Calculated properties

antifluorite K2Se (space group Fm-3m) / r²SCAN / net magnetization: 0.00 μB per atom